compound; system; theory; remark; E − E_rutile [meV per formula unit]
α-PbO2-type TiO2 with 4 P for Ti and 1 Ti vacancy in 16 formula units; lowest arrangement found, stress-free; DFT-PBEsol; "the same calculation in r2SCAN+rVV10 missed its lab check; the rutile cell can't hold a distortion that may lower it; the α-PbO2-type cell is partly reconstructed; these methods wrongly put other TiO2 phases below rutile; the α-PbO2-type cell's phonons weren't tested"; -54.0
α-PbO2-type TiO2 with 1 Y for Ti and 1 Sb for Ti in 16 formula units; lowest arrangement found, stress-free; DFT (LDA); "the same calculation in r2SCAN+rVV10 missed its lab check; the rutile cell can't hold a distortion that may lower it; these methods wrongly put other TiO2 phases below rutile; the α-PbO2-type cell's phonons weren't tested"; -50.0
α-PbO₂ form of TiO₂ co-doped on the Ti sublattice with 2 Ga and 1 Mo per 16 formula units; lowest arrangement found, stress-free; DFT-PBEsol; "the same calculation in r2SCAN+rVV10 missed its lab check; these methods wrongly put other TiO2 phases below rutile; the α-PbO2-type cell's phonons weren't tested"; -16.8
TiO₂ (anatase, 16 f.u.) with Pb on 1 of the Ti sites and F on 2 of the O sites; lowest arrangement found, stress-free; DFT (LDA); "the same calculation in r2SCAN+rVV10 missed its lab check; the rutile cell can't hold a distortion that may lower it; these methods wrongly put other TiO2 phases below rutile"; -92.3
anatase polymorph of TiO₂ with 4 Zn and 8 Ta incorporated substitutionally at Ti sites for every 12 formula units; lowest arrangement found, stress-free; HSE06 on r2SCAN+rVV10 geometries; "the same calculation in r2SCAN+rVV10 missed its lab check; these methods wrongly put other TiO2 phases below rutile"; 29.4
α-PbO₂ form of TiO₂ co-doped on the Ti sublattice with 2 Zn and 4 Ta per 12 formula units; lowest arrangement found, stress-free; r2SCAN+rVV10; "this method missed its lab check; these methods wrongly put other TiO2 phases below rutile; the α-PbO2-type cell's phonons weren't tested"; -19.6
α-PbO₂ form of TiO₂ co-doped on the Ti sublattice with 2 Y and 1 W per 16 formula units; lowest arrangement found, stress-free; HSE06 on r2SCAN+rVV10 geometries; "the same calculation in r2SCAN+rVV10 missed its lab check; the rutile cell can't hold a distortion that may lower it; the α-PbO2-type cell is partly reconstructed; these methods wrongly put other TiO2 phases below rutile; the α-PbO2-type cell's phonons weren't tested"; -62.7
α-PbO₂ form of TiO₂ co-doped on the Ti sublattice with 3 Sb and 1 Li per 16 formula units; lowest arrangement found, stress-free; r2SCAN+rVV10; "this method missed its lab check; the rutile cell can't hold a distortion that may lower it; these methods wrongly put other TiO2 phases below rutile; the α-PbO2-type cell's phonons weren't tested"; 2.7